DFT results

We ran HSE06 on r²SCAN geometries on the metal atom (of those within 4 Å) whose 1s level changes most at an O vacancy (charge +2) in InGaZnO4 quenched into the amorphous state at 3 K ps⁻¹ (remark: such values missed their lab check; a learned potential made the glass; some sites include a lasting rearrangement of the glass) and found that its average absolute value of e²qQ/h (C_Q) for ⁶⁷Zn at 12 such sites occupied by zinc is 37.5 MHz, its lower end of the range of ⁶⁷Zn C_Q magnitudes across 12 sites occupied by zinc is 20.3 MHz, its ⁶⁷Zn NMR quadrupolar coupling magnitude abs(C_Q), highest of 12 Zn sites is 55.1 MHz, its standard deviation (1σ) of the magnitude of the ⁶⁷Zn quadrupolar coupling constant C_Q over 12 Zn sites is 12.9 MHz and its mean magnitude of the nuclear quadrupole coupling constant C_Q of ⁶⁷Zn over the 8 sites bonded to 4 O is 29.9 MHz.